{"formula": "ordered Hf0.5Ti0.5O2(010) surface", "sg": "Pc", "case": "9.9 Å film", "xc": "LDA", "ionisation energy [eV]": 7.48}